Y7Ni2S2 in Imm2; r2SCAN; product of resistivity and electron mean free path along the least favourable axis 85.2 ×10⁻¹⁶ Ω m²; spin polarization P of the electric current 28 %
Na4MoO2N2 in P-1; r2SCAN; C11 102 GPa; C12 30.9 GPa; C13 36.9 GPa; C22 104 GPa; C23 30.8 GPa; C33 87.5 GPa
Cs2ZrSb2 in Ibam; r2SCAN+rVV10; conduction-band effective mass along c 1.7 m_0; conduction-band effective mass along a 2.2 m_0; effective mass of electrons along the crystallographic b axis 25 m_0
NbFe2B in Cmcm; r2SCAN; plasma energy 2.21 eV; root-mean-square Fermi velocity 1.81 ×10⁵ m/s; ρ0λ product 19.6 ×10⁻¹⁶ Ω m²; ωp,min 1.52 eV; maximum plasma energy ħω_p 2.76 eV; ρλ product along the best axis 12.5 ×10⁻¹⁶ Ω m²
Ca2AlRuO6 in P4/mmm, 99Ru Mössbauer effect; r2SCAN; Ru isomer shift δ (vs. Ru metal) 0.10 mm/s; eQV_zz(Ru) 0.49 mm/s; electric field gradient (EFG) Vzz at ruthenium nuclei 6.35 ×10²¹ V/m²; quadrupole asymmetry parameter for ruthenium 0.00
HfTiInAl in P4mm; r2SCAN; theoretical band gap Eg 0.0 eV
BiTeO4 in Cc; r2SCAN; electron effective mass along a direction 12° from [100] 0.48 m_0; electron effective mass at 12° from the normal to the ab plane 1.7 m_0; effective mass of electrons along the crystallographic b axis 2.0 m_0
tetragonal tin monophosphide; r2SCAN; product of resistivity and electron mean free path along the least favourable axis 71.1 ×10⁻¹⁶ Ω m²
LiYb2F7 in Cmm2; r2SCAN; hole effective mass along c 6.1 m_0
BiIn4SnSe8 in R3m; r2SCAN+rVV10; wavelength of the reflectance dip 690 nm; reflectance R(λ_dip) 24 %
La2Pt2Zn in P4/mbm; r2SCAN; Fermi-level density of states 0.66 per eV per atom
Na3Ce3GeS8 in R-3m; r2SCAN+rVV10; spontaneous magnetization 0.032 T; P(EF) 90 %
AgUSe3 in R-3; r2SCAN+rVV10; ΔE to next VB (same spin) 0.06 eV
ZrP2S6 in P42/m; r2SCAN; theoretical minimum direct energy gap 2.23 eV
Co2ZnAl3 in P4/mmm; r2SCAN; largest on-site spin moment (sphere-integrated) 0.83 μB
Li2Tl2US4 in C2/m; r2SCAN; spontaneous magnetization 0.11 T